First-principles data

germanium oxide (space group P6222), on the lattice of TiO2
functional: r2SCAN
effective mass of electrons: 0.30 m₀

Mg2Zn2SeTe3 (space group Pm), +3% biaxial strain in the (001) plane
functional: LDA
effective mass of electrons: 0.09 m₀

MgCd3S2Se2 (space group Cm)
functional: PBEsol
effective mass of electrons: 0.12 m₀

BiSi2NbO8 (space group I-4m2), +2.25% uniaxial strain along [001]
functional: PBEsol
effective mass of electrons: 1.28 m₀

WMoTe4 (space group P-6m2), +2% biaxial strain in the (0001) plane
functional: LDA
effective mass of electrons: 0.78 m₀

bismuth trisulfide, 2D sheet, +2% biaxial strain in its plane
functional: PBEsol+D3(BJ)
effective mass of electrons: 0.24 m₀

YInSi2O7 (space group C2)
functional: rSCAN
effective mass of electrons: 0.47 m₀

HgZnS2 (space group P63mc), +2.25% uniaxial strain along [1-100], other dimensions held
functional: r2SCAN
effective mass of electrons: 0.10 m₀

Sr2TiSnO6 (space group Fm-3m), on the lattice of Ba2TiSnO6
functional: LAK
remark: doubtful
effective mass of electrons: 3.63 m₀

high-temperature Ru2Ge3, +1.5% biaxial strain in the (001) plane, other dimensions held
functional: LDA
remark: doubtful: the gap is so narrow that the bands may be inverted
effective mass of electrons: 2.22 m₀

Pb3HfZr2O9 (space group P3m1), +3% biaxial strain in the (0001) plane
functional: LAK
effective mass of electrons: 0.40 m₀

LiAg7O4 (space group C2/m)
functional: PBEsol
effective mass of electrons: 1.45 m₀

In4GaP5 (space group I-4m2)
functional: PBE
effective mass of electrons: 0.05 m₀

NaPF6 (space group Fm-3m)
functional: PBEsol
effective mass of electrons: 0.67 m₀

HZO (space group Pmmn), +2% biaxial strain in the (001) plane
functional: GLLB-SC
effective mass of electrons: 1.11 m₀

Pb2TiHfO6 (space group P4/mmm)
functional: r2SCAN
remark: doubtful
effective mass of electrons: 0.80 m₀

SiGe5N8 (space group Pm)
functional: GLLB-SC
effective mass of electrons: 0.29 m₀

Zn4InGaO7 (space group P63/mmc)
functional: PBE
effective mass of electrons: 0.17 m₀

CuMnO2 (space group P-1), -1.2% biaxial strain in the (100) plane
functional: vdW-DF-cx
effective mass of electrons: 0.81 m₀

stannic oxide (space group Fddd)
functional: PBEsol
effective mass of electrons: 0.37 m₀
expt.: SnO2 (rutile, P42/mnm): electron mass 0.24 m_e

SiO2 (space group P6222), at 10 GPa
functional: PBE
effective mass of electrons: 0.53 m₀
expt.: SiO2 (amorphous): electron mass 0.5 m_e (film, tunnelling effective mass, thermally grown thin oxide, Fowler-Nordheim tunnelling)

SiGe3C4 (space group P-43m), -1% uniaxial strain along [001]
functional: r2SCAN+D3(BJ)
effective mass of electrons: 0.37 m₀

LiInW2O8 (space group P2)
functional: r2SCAN
remark: doubtful
effective mass of electrons: 2.30 m₀

SnGeO2 (space group P4mm)
functional: r2SCAN+rVV10
effective mass of electrons: 0.26 m₀

BiPb2NbO6 (space group Pmm2)
functional: r2SCAN
effective mass of electrons: 0.57 m₀

titanium orthosilicate (space group R3m)
functional: PBE+U
remark: doubtful
effective mass of electrons: 3.62 m₀

proustite (silver thioarsenite), -3.6% biaxial strain in the (0001) plane
functional: r2SCAN
remark: doubtful
effective mass of electrons: 0.41 m₀

SnSi5 (space group P21/m), +1% biaxial strain in the (001) plane
functional: r2SCAN
effective mass of electrons: 0.30 m₀

WTeO6 (space group P4mm)
functional: PBE
effective mass of electrons: 0.31 m₀

Al2GeSiO7 (space group Cm), +0.5% biaxial strain in the (001) plane
functional: r2SCAN
effective mass of electrons: 0.45 m₀

In2Hf2O7 (space group Fd-3m), at 6 GPa
functional: PBEsol
remark: doubtful: the gap is so narrow that the bands may be inverted
effective mass of electrons: 0.18 m₀

Si2GeN4 (space group P21/m)
functional: GFN1-xTB (tight binding)
effective mass of electrons: 0.98 m₀